Simulation summary

tetragonal CeInNSe2 (P4/nmm)
functional: r2SCAN
average lattice thermal conductivity κL at 300 K without isotope scattering (Boltzmann transport equation, r2SCAN): 2.23 W/m·K
four-phonon scattering fraction for heat-carrying modes at 300 K from the Boltzmann transport equation with r2SCAN: 15 %

cubic zinc peroxide
functional: r2SCAN
average lattice thermal conductivity κL at 300 K without isotope scattering (Boltzmann transport equation, r2SCAN): 13.15 W/m·K
four-phonon scattering fraction for heat-carrying modes at 300 K from the Boltzmann transport equation with r2SCAN: 6 %

monoclinic RbUO3Cl (P21/m)
functional: r2SCAN
average lattice thermal conductivity κL at 300 K without isotope scattering (Boltzmann transport equation, r2SCAN): 1.05 W/m·K
four-phonon scattering fraction for heat-carrying modes at 300 K from the Boltzmann transport equation with r2SCAN: 22 %

3R delafossite YCuO2
functional: r2SCAN
average lattice thermal conductivity κL at 300 K without isotope scattering (Boltzmann transport equation, r2SCAN): 20.60 W/m·K
four-phonon scattering fraction for heat-carrying modes at 300 K from the Boltzmann transport equation with r2SCAN: 15 %

calcite-type ScBO3 (R-3c)
functional: r2SCAN
average lattice thermal conductivity κL at 300 K without isotope scattering (Boltzmann transport equation, r2SCAN): 18.13 W/m·K
four-phonon scattering fraction for heat-carrying modes at 300 K from the Boltzmann transport equation with r2SCAN: 5 %

tetragonal La8O8Te3Se (P4/mmm)
functional: r2SCAN
average lattice thermal conductivity κL at 300 K without isotope scattering (Boltzmann transport equation, r2SCAN): 5.98 W/m·K
four-phonon scattering fraction for heat-carrying modes at 300 K from the Boltzmann transport equation with r2SCAN: 11 %